compound; space group; case; functional; remark; ionization energy [eV]
NaCl-type NdN; -; (210) face, terminated by NdN over NdN, from the bulk band edges; HSE06; 4f levels left out; 3.42
Aurivillius-phase BaBi2Ta2O9; No. 139; (101) face, terminated by half a layer of O over TaO, O and O, from the bulk band edges; r2SCAN; -; 6.21
BaMoO3(SeO3); No. 14; (010) face, terminated by half a layer of O over O, Mo, half a layer of O and Se, from the bulk band edges; r2SCAN; -; 7.98
perovskite BaZrS3; -; (100) face, terminated by 2 S over Ba, from the bulk band edges; r2SCAN+rVV10; -; 6.41
Fe(BF4)2; No. 12; (100) face, terminated by half a layer of F over B, half a layer of F and 2 F, from the bulk band edges; r2SCAN+U+rVV10; -; 8.57
Ag2HgSiTe2Se2; C2; (100) surface, ending in Ag over Te, from the bulk band edges; HSE06; -; 5.20
Ba4TeSe2S; No. 74; (110) face, terminated by Ba4TeSe2S over Ba4TeSe2S, from the bulk band edges; r2SCAN+rVV10; -; 4.57
CaAl2Si2-type BaCd2As2; No. 164; (10-12) face, terminated by As over Cd, from the bulk band edges; HSE06; -; 4.35
BaAl2O4; No. 19; (101) face, terminated by Ba4O4 over O, from the bulk band edges; r2SCAN; -; 5.08
TiSnO3; No. 11; (100) face, terminated by Sn over O, from the bulk band edges; HSE06; -; 5.58
BaMg2(PO4)2; No. 148; (0001) face, terminated by half a layer of Ba over O, from the bulk band edges; HSE06; -; 6.17
Ba2La(CO3)3F; P21/m; (001) surface, ending in O over C, from the bulk band edges; r2SCAN; -; 5.97